Simulation summary

## amorphous gallium zinc oxide with an atomic Ga:Zn ratio of 1:1, Zn atom (neighbours O at 2.00, 2.01, 2.02, 2.19 and 2.45 Å; H at 1.72 Å; nearest metal Ga at 2.95 Å; 1.72 Å from the defect) at interstitial H (charge 0; as H on metal; nearest metals Zn at 1.7 Å, Zn at 1.8 Å, Ga at 3.2 Å, Ga at 3.3 Å and Ga at 3.3 Å)
HSE06 on r2SCAN geometries results
remark: a learned potential made the glass; the structure isn't a minimum in HSE06; the isotropic part lacks core polarization; this form is never the stable one in HSE06
isotropic part of the ⁶⁷Zn hyperfine interaction: -39.8 MHz
⁶⁷Zn HFC tensor principal value of least magnitude: -20.5 MHz
⁶⁷Zn hyperfine tensor eigenvalue of second-largest magnitude: -41.2 MHz
largest-magnitude principal component of the zinc-67 hyperfine interaction: -57.7 MHz

## low-density a-InGaZnO₄ model with ρ = 4.75 g·cm⁻³, Zn atom (neighbours O at 1.90, 1.94, 2.03 and 2.04 Å; nearest metal In at 2.87 Å; 4.36 Å from the defect) at an O vacancy holding two H (charge +1; as two H on metals; the missing O was bonded to 2 In and 1 Ga; nearest metals Ga at 1.7 Å, In at 2.0 Å, In at 2.4 Å, Ga at 3.3 Å and Zn at 3.9 Å)
r2SCAN meta-GGA results
remark: a learned potential made the glass; the structure isn't a minimum in HSE06; the isotropic part lacks core polarization; this form is never the stable one in HSE06
isotropic part of the ⁶⁷Zn hyperfine interaction: 11.8 MHz
⁶⁷Zn HFC tensor principal value of least magnitude: 10.7 MHz
⁶⁷Zn hyperfine tensor eigenvalue of second-largest magnitude: 10.9 MHz
largest-magnitude principal component of the zinc-67 hyperfine interaction: 13.8 MHz

## amorphous gallium zinc oxide with an atomic Ga:Zn ratio of 1:5, Zn atom (neighbours O at 1.90, 1.93, 2.01 and 2.11 Å; nearest metal Zn at 2.87 Å; 5.01 Å from the defect) at an O vacancy (charge +1; the missing O was bonded to 1 Ga and 3 Zn; nearest metals Ga at 1.8 Å, Zn at 2.3 Å, Zn at 2.3 Å, Zn at 2.4 Å and Zn at 3.5 Å)
r2SCAN meta-GGA results
remark: not checked against measurements; a learned potential made the glass; the isotropic part lacks core polarization; this form is never the stable one in HSE06
isotropic part of the ⁶⁷Zn hyperfine interaction: 13.3 MHz
⁶⁷Zn HFC tensor principal value of least magnitude: 12.3 MHz
⁶⁷Zn hyperfine tensor eigenvalue of second-largest magnitude: 12.6 MHz
largest-magnitude principal component of the zinc-67 hyperfine interaction: 15.0 MHz

## amorphous mixed oxide of indium, gallium and zinc in the atomic proportions 1:1:4, Zn atom (neighbours O at 2.02, 2.03, 2.03 and 2.07 Å; nearest metal Zn at 2.88 Å; 1.96 Å from the defect) at an O vacancy (charge +1; the missing O was bonded to 1 Ga and 2 Zn; nearest metals Ga at 1.8 Å, Zn at 2.0 Å, Zn at 2.3 Å, Zn at 3.1 Å and Zn at 3.1 Å)
r2SCAN meta-GGA results
remark: not checked against measurements; a learned potential made the glass; the isotropic part lacks core polarization; this form is never the stable one in HSE06
isotropic part of the ⁶⁷Zn hyperfine interaction: 19.7 MHz
⁶⁷Zn HFC tensor principal value of least magnitude: 14.8 MHz
⁶⁷Zn hyperfine tensor eigenvalue of second-largest magnitude: 18.7 MHz
largest-magnitude principal component of the zinc-67 hyperfine interaction: 25.6 MHz

## amorphous Ga-Zn oxide (Ga:Zn = 2:1), Zn atom (neighbours O at 1.96, 1.98, 1.98, 2.02 and 2.36 Å; nearest metal Ga at 3.07 Å; 2.06 Å from the defect) at an O vacancy holding one H (charge 0; as H on metal; the missing O was bonded to 2 Ga and 1 Zn; nearest metals Ga at 1.6 Å, Ga at 1.8 Å, Zn at 2.1 Å, Ga at 3.2 Å and Ga at 3.3 Å)
r2SCAN meta-GGA results
remark: not checked against measurements; a learned potential made the glass; the isotropic part lacks core polarization; this form is never the stable one in HSE06
isotropic part of the ⁶⁷Zn hyperfine interaction: -5.1 MHz
⁶⁷Zn HFC tensor principal value of least magnitude: -4.7 MHz
⁶⁷Zn hyperfine tensor eigenvalue of second-largest magnitude: -5.2 MHz
largest-magnitude principal component of the zinc-67 hyperfine interaction: -5.4 MHz

## amorphous mixed oxide of indium, gallium and zinc in the atomic proportions 5:1:6, Zn atom (neighbours O at 1.89, 1.89 and 1.92 Å; H at 1.77 Å; nearest metal Zn at 2.79 Å; 1.77 Å from the defect) at interstitial H (charge 0; as H on metal; nearest metals Zn at 1.8 Å, Zn at 1.8 Å, Zn at 1.8 Å, In at 2.9 Å and Zn at 3.3 Å)
LAK on r2SCAN geometries results
remark: a learned potential made the glass; the structure isn't a minimum in HSE06; the isotropic part lacks core polarization; this form is never the stable one in HSE06
isotropic part of the ⁶⁷Zn hyperfine interaction: -24.5 MHz
⁶⁷Zn HFC tensor principal value of least magnitude: -13.9 MHz
⁶⁷Zn hyperfine tensor eigenvalue of second-largest magnitude: -23.3 MHz
largest-magnitude principal component of the zinc-67 hyperfine interaction: -36.3 MHz

## amorphous In-Ga-Zn oxide (In:Ga:Zn = 2:1:2), Zn atom (neighbours O at 1.91, 1.97 and 1.99 Å; H at 1.79 Å; nearest metal In at 2.94 Å; 1.79 Å from the defect) at an O vacancy holding two H (charge +1; as two H on metals; the missing O was bonded to 3 In and 1 Zn; nearest metals In at 2.0 Å, Zn at 2.1 Å, In at 2.3 Å, In at 2.5 Å and Zn at 3.6 Å)
r2SCAN meta-GGA results
remark: a learned potential made the glass; the structure isn't a minimum in HSE06; the isotropic part lacks core polarization; this form is never the stable one in HSE06
isotropic part of the ⁶⁷Zn hyperfine interaction: 0.1 MHz
⁶⁷Zn HFC tensor principal value of least magnitude: -0.8 MHz
⁶⁷Zn hyperfine tensor eigenvalue of second-largest magnitude: -2.4 MHz
largest-magnitude principal component of the zinc-67 hyperfine interaction: 3.4 MHz

## amorphous In-Ga-Zn oxide (In:Ga:Zn = 1:3:6), Zn atom (neighbours O at 1.86, 1.90, 1.92 and 2.28 Å; nearest metal Zn at 2.89 Å; 2.9 Å from the defect) at interstitial H (charge 0; as H on metal; nearest metals Zn at 1.8 Å, Ga at 2.8 Å, Zn at 2.9 Å, Zn at 3.0 Å and Zn at 3.2 Å)
r2SCAN meta-GGA results
remark: a learned potential made the glass; the structure isn't a minimum in HSE06; the isotropic part lacks core polarization; this form is never the stable one in HSE06
isotropic part of the ⁶⁷Zn hyperfine interaction: -5.0 MHz
⁶⁷Zn HFC tensor principal value of least magnitude: -4.8 MHz
⁶⁷Zn hyperfine tensor eigenvalue of second-largest magnitude: -4.9 MHz
largest-magnitude principal component of the zinc-67 hyperfine interaction: -5.2 MHz

## amorphous gallium zinc oxide with an atomic Ga:Zn ratio of 1:2, Zn atom (neighbours O at 1.97, 1.98, 2.01, 2.15 and 2.36 Å; nearest metal Zn at 2.76 Å; 4.82 Å from the defect) at interstitial H (charge 0; as a hydroxyl; nearest metals Ga at 2.4 Å, Zn at 2.5 Å, Ga at 2.6 Å, Zn at 2.7 Å and Zn at 2.8 Å)
HSE06 on r2SCAN geometries results
remark: not checked against measurements; a learned potential made the glass; the isotropic part lacks core polarization; this form is never the stable one in HSE06
isotropic part of the ⁶⁷Zn hyperfine interaction: 13.2 MHz
⁶⁷Zn HFC tensor principal value of least magnitude: 12.6 MHz
⁶⁷Zn hyperfine tensor eigenvalue of second-largest magnitude: 12.9 MHz
largest-magnitude principal component of the zinc-67 hyperfine interaction: 14.2 MHz

## amorphous mixed oxide of indium, gallium and zinc in the atomic proportions 1:3:2, Zn atom (neighbours O at 1.93, 2.03, 2.03 and 2.05 Å; nearest metal Ga at 2.73 Å; 4.69 Å from the defect) at an O vacancy (charge +1; the missing O was bonded to 1 In, 1 Ga and 2 Zn; nearest metals Ga at 1.6 Å, Zn at 1.8 Å, In at 2.6 Å, Zn at 2.8 Å and Ga at 3.4 Å)
LAK on r2SCAN geometries results
remark: not checked against measurements; a learned potential made the glass; the isotropic part lacks core polarization; this form is never the stable one in HSE06
isotropic part of the ⁶⁷Zn hyperfine interaction: 10.6 MHz
⁶⁷Zn HFC tensor principal value of least magnitude: 9.5 MHz
⁶⁷Zn hyperfine tensor eigenvalue of second-largest magnitude: 10.0 MHz
largest-magnitude principal component of the zinc-67 hyperfine interaction: 12.4 MHz

## amorphous indium zinc oxide with an atomic In:Zn ratio of 1:3, Zn atom (neighbours O at 1.97, 2.02, 2.03 and 2.05 Å; H at 1.71 Å; nearest metal Zn at 2.79 Å; 1.71 Å from the defect) at interstitial H (charge 0; as H on metal; nearest metals Zn at 1.7 Å, Zn at 2.1 Å, Zn at 2.5 Å, Zn at 2.8 Å and Zn at 3.1 Å)
HSE06 on r2SCAN geometries results
remark: a learned potential made the glass; the structure isn't a minimum in HSE06; the isotropic part lacks core polarization; this form is never the stable one in HSE06
isotropic part of the ⁶⁷Zn hyperfine interaction: -41.2 MHz
⁶⁷Zn HFC tensor principal value of least magnitude: -19.2 MHz
⁶⁷Zn hyperfine tensor eigenvalue of second-largest magnitude: -44.7 MHz
largest-magnitude principal component of the zinc-67 hyperfine interaction: -59.7 MHz

## amorphous mixed oxide of indium, gallium and zinc in the atomic proportions 1:1:2, Zn atom (neighbours O at 1.94, 1.95 and 1.99 Å; nearest metal Ga at 2.94 Å; 1.75 Å from the defect) with the most spin in its sphere at an O vacancy (charge +1; the missing O was bonded to 1 In and 2 Zn; nearest metals Zn at 1.7 Å, Zn at 2.2 Å, In at 2.2 Å, Zn at 2.8 Å and In at 3.2 Å)
r2SCAN meta-GGA results
remark: not checked against measurements; a learned potential made the glass; it may ionize in a larger cell; the isotropic part lacks core polarization; this form is never the stable one in HSE06
isotropic part of the ⁶⁷Zn hyperfine interaction: 286 MHz
⁶⁷Zn HFC tensor principal value of least magnitude: 277 MHz
⁶⁷Zn hyperfine tensor eigenvalue of second-largest magnitude: 279 MHz
largest-magnitude principal component of the zinc-67 hyperfine interaction: 301 MHz

## amorphous In-Ga-Zn oxide (In:Ga:Zn = 4:2:3), Zn atom (neighbours O at 1.92, 1.96, 1.99 and 2.02 Å; nearest metal Ga at 3.07 Å; 2.33 Å from the defect) at an O vacancy (charge +1; the missing O was bonded to 1 In, 1 Ga and 1 Zn; nearest metals Ga at 1.9 Å, Zn at 2.3 Å, In at 2.6 Å, Zn at 3.0 Å and In at 3.5 Å)
HSE06 on r2SCAN geometries results
remark: not checked against measurements; a learned potential made the glass; it may ionize in a larger cell; the isotropic part lacks core polarization; this form is never the stable one in HSE06
isotropic part of the ⁶⁷Zn hyperfine interaction: -3.1 MHz
⁶⁷Zn HFC tensor principal value of least magnitude: 0.7 MHz
⁶⁷Zn hyperfine tensor eigenvalue of second-largest magnitude: -4.4 MHz
largest-magnitude principal component of the zinc-67 hyperfine interaction: -5.6 MHz

## amorphous mixed oxide of indium, gallium and zinc in the atomic proportions 2:1:3, metal with the most spin at interstitial H (charge 0; with a neutral H atom or a hole on O)
LAK on r2SCAN geometries results
remark: a learned potential made the glass; the isotropic part lacks core polarization; such forms are almost never the stable ones; most sites ionize in HSE06
isotropic ⁶⁷Zn hyperfine coupling (mean over 4 sites where that is Zn): -19.0 MHz
isotropic ⁶⁷Zn hyperfine coupling (lowest of 4 sites where that is Zn): -59.0 MHz
isotropic ⁶⁷Zn hyperfine coupling (highest of 4 sites where that is Zn): 28.0 MHz
scatter (1σ) of the isotropic ⁶⁷Zn hyperfine coupling (over 4 sites where that is Zn): 36 MHz

## amorphous mixed oxide of indium, gallium and zinc in the atomic proportions 3:1:2, Zn atom (neighbours O at 1.88, 1.97 and 2.04 Å; nearest metal Zn at 2.82 Å; 2.09 Å from the defect) at an O vacancy (charge +1; the missing O was bonded to 1 In, 1 Ga and 2 Zn; nearest metals Zn at 2.1 Å, Zn at 2.1 Å, In at 2.5 Å, Ga at 2.9 Å and Ga at 3.2 Å)
HSE06 on r2SCAN geometries results
remark: not checked against measurements; a learned potential made the glass; it may ionize in a larger cell; the isotropic part lacks core polarization; this form is never the stable one in HSE06
isotropic part of the ⁶⁷Zn hyperfine interaction: 178 MHz
⁶⁷Zn HFC tensor principal value of least magnitude: 170 MHz
⁶⁷Zn hyperfine tensor eigenvalue of second-largest magnitude: 171 MHz
largest-magnitude principal component of the zinc-67 hyperfine interaction: 192 MHz

## amorphous indium zinc oxide with an atomic In:Zn ratio of 2:1, metal with the most spin at interstitial H (charge 0; with a neutral H atom or a hole on O)
LAK on r2SCAN geometries results
remark: a learned potential made the glass; the isotropic part lacks core polarization; such forms are almost never the stable ones; most sites ionize in HSE06
isotropic ⁶⁷Zn hyperfine coupling (mean over 4 sites where that is Zn): -51.0 MHz
isotropic ⁶⁷Zn hyperfine coupling (lowest of 4 sites where that is Zn): -77.0 MHz
isotropic ⁶⁷Zn hyperfine coupling (highest of 4 sites where that is Zn): -31.0 MHz
scatter (1σ) of the isotropic ⁶⁷Zn hyperfine coupling (over 4 sites where that is Zn): 23 MHz